DFT results

## AlCuCo (P3m1)
EAM (force field) results
remark: without LO-TO splitting
highest optical phonon frequency at Γ: 305 cm⁻¹

## Rb2Cd2PBi (P4mm)
r2SCAN results
elastic modulus C33: 32.91 GPa
elastic modulus C44: 9.36 GPa
Voigt-Reuss-Hill Poisson ratio ν_VRH: 0.263
longitudinal acoustic velocity (polycrystalline average): 2.735 km s⁻¹
polycrystalline shear wave velocity: 1.551 km s⁻¹
θD from the mean sound velocity: 161.9 K

## Al6MnCa (P4/mmm)
PBEsol results
density of states within about 0.2 eV of the Fermi energy: 0.480 states/eV per atom
highest spin magnetic moment among all atomic sites: 2.292 Bohr magnetons
MAE (positive for easy axis): -0.025 meV atom⁻¹
MCA energy density (+ easy axis, − easy plane): -0.210 MJ/m³
orbital magnetic moment of the most magnetic element: 0.024 Bohr magnetons

## SnCaO3 (P4/mbm)
LDA results
formation energy from the elements: -2.56 eV/atom